crystal, space group, case, method, remark, result
Ti4HfSe5Te5, "P3m1, No. 156", -, HSE06, -, electronic density of states near the Fermi level (within about 0.4 eV) 0.281 states/eV per atom
Ca4Al4P4CN3, I4mm, -, PBEsol, -, electronic density of states near the Fermi level (within about 0.4 eV) 0.320 states/eV per atom
Pt6HfGe6, "P6/mmm, No. 191", -, HSE06, -, electronic density of states near the Fermi level (within about 0.4 eV) 0.384 states/eV per atom
Cu4Pd, "P42/m, No. 84", biaxially strained by +2.4% in the (001) plane, r²SCAN+rVV10, -, electronic density of states near the Fermi level (within about 0.4 eV) 0.291 states/eV per atom
Nb2NiAl3, P63/mmc, +2.4% biaxial strain in the (10-10) plane, rSCAN, -, electronic density of states near the Fermi level (within about 0.4 eV) 0.492 states/eV per atom
MnFe5Al6, P4/mmm, +1.12% shear strain between [110] and [001], PBEsol+SOC, -, electronic density of states near the Fermi level (within about 0.4 eV) 1.096 states/eV per atom; highest spin moment of any atom 2.157 Bohr magnetons; magnitude of the largest atomic orbital magnetic moment 0.045 Bohr magnetons
MoV3C4, "P4/mmm, No. 123", -, HISS, -, electronic density of states near the Fermi level (within about 0.4 eV) 0.411 states/eV per atom
Co6WTa5, "Immm, No. 71", -, r²SCAN+rVV10, "doubtful: a missing or small moment may come from starting with too little spin, or none", electronic density of states near the Fermi level (within about 0.4 eV) 0.898 states/eV per atom
ZrSc8P6, "R-3, No. 148", under 1.5 GPa pressure, r²SCAN+D3(BJ)-ATM, -, electronic density of states near the Fermi level (within about 0.4 eV) 0.431 states/eV per atom
KRhAu3C6N6, P312, -, r²SCAN, -, electronic density of states near the Fermi level (within about 0.4 eV) 0.175 states/eV per atom; near-EF spin polarization 93.09 %; highest spin moment of any atom 0.719 Bohr magnetons
SnC9Si2, "P-4m2, No. 115", +1.2% uniaxial deformation along [110], PBEsol, -, electronic density of states near the Fermi level (within about 0.4 eV) 0.082 states/eV per atom; strain energy per atom 1.256 meV/atom; tension-positive uniaxial stress 4.231 GPa
Au2SnH8, "P-1, No. 2", +0.8% uniaxial deformation along [100], r²SCAN+D3(BJ), "doubtful: the average over energy may be far from the value at the Fermi level itself, and can even change the other way", electronic density of states near the Fermi level (within about 0.4 eV) 0.034 states/eV per atom
Zr4S2Se5Te, P3m1, +0.75% biaxial strain in the (0001) plane, HSE06+D3(BJ), -, electronic density of states near the Fermi level (within about 0.4 eV) 0.141 states/eV per atom
RhCo2Nb3, "Cm, No. 8", under 6 GPa pressure, optPBE-vdW, -, electronic density of states near the Fermi level (within about 0.4 eV) 1.097 states/eV per atom
Al2Ag5, "C2/c, No. 15", -, r²SCAN, -, electronic density of states near the Fermi level (within about 0.4 eV) 0.259 states/eV per atom
MnFe4Pt3Pd4, Pmmm, -, r²SCAN, not the ground state, electronic density of states near the Fermi level (within about 0.4 eV) 0.640 states/eV per atom; near-EF spin polarization -53.31 %; GH 70.30 GPa; Young's modulus E in the Hill approximation 187.7 GPa; highest spin moment of any atom 4.114 Bohr magnetons; Poisson's ratio (Voigt–Reuss–Hill average) 0.335
Ni3CoFe4B4, "Amm2, No. 38", -, r²SCAN, -, electronic density of states near the Fermi level (within about 0.4 eV) 0.511 states/eV per atom; near-EF spin polarization -44.51 %; highest spin moment of any atom 2.655 Bohr magnetons
In2Ni5, "Cccm, No. 66", -, HSE12s, -, electronic density of states near the Fermi level (within about 0.4 eV) 0.414 states/eV per atom
FeCaSrBaO6, "P42/mmc, No. 131", -, PBEsol, -, electronic density of states near the Fermi level (within about 0.4 eV) 0.490 states/eV per atom; near-EF spin polarization -43.48 %; highest spin moment of any atom 2.209 Bohr magnetons
Sn3CuAg8, "P3m1, No. 156", under 0.5 GPa pressure, LDA, doubtful, electronic density of states near the Fermi level (within about 0.4 eV) 0.356 states/eV per atom
VPt4, C2/m, -, HSE06, -, electronic density of states near the Fermi level (within about 0.4 eV) 0.826 states/eV per atom
Zn4Sn4S7Se, "P3m1, No. 156", at the lattice parameters of Pb4Zn4S7Se, r²SCAN+rVV10, -, electronic density of states near the Fermi level (within about 0.4 eV) 0.218 states/eV per atom
CuAl3W10Ti2, "Fmm2, No. 42", "under biaxial strain of +4.5% in the (001) plane, other dimensions fixed", PBEsol, -, electronic density of states near the Fermi level (within about 0.4 eV) 0.834 states/eV per atom; strain energy per atom 100.5 meV/atom; mean in-plane normal stress in the tension-positive convention 21.20 GPa
Cr2TaNbC4, Imma, Imma order with 62% unlike pairs, HSE06, not the ground state, electronic density of states near the Fermi level (within about 0.4 eV) 0.160 states/eV per atom; near-EF spin polarization 7.87 %; highest spin moment of any atom 2.558 Bohr magnetons
Al6Sn4TiHf, "I-42m, No. 121", -, r²SCAN+D3(BJ)-ATM, -, electronic density of states near the Fermi level (within about 0.4 eV) 0.352 states/eV per atom
CSi3, P3m1, -, MS-PBEl, -, electronic density of states near the Fermi level (within about 0.4 eV) 0.144 states/eV per atom
Sn2Si5C4Ge3, "R3m, No. 160", under 1 GPa pressure, GFN1-xTB (tight binding), -, electronic density of states near the Fermi level (within about 0.4 eV) 0.234 states/eV per atom
SnSTe, "Aem2, No. 39", -, LDA, doubtful: a label or description may not fit the structure that was computed, electronic density of states near the Fermi level (within about 0.4 eV) 0.348 states/eV per atom
Cu2ZnGeSTe3, Amm2, at 1.5 GPa, PBEsol, -, electronic density of states near the Fermi level (within about 0.4 eV) 0.325 states/eV per atom
AlGa5N3As3, "P3m1, No. 156", biaxially strained by +1.2% in the (0001) plane, BEEF-vdW, -, electronic density of states near the Fermi level (within about 0.4 eV) 0.106 states/eV per atom
In4NP2Sb, P3m1, P3m1 order with 40% unlike pairs, HSE06, -, electronic density of states near the Fermi level (within about 0.4 eV) 0.080 states/eV per atom
In4B2N5As, "P3m1, No. 156", -, OFR2, -, electronic density of states near the Fermi level (within about 0.4 eV) 0.180 states/eV per atom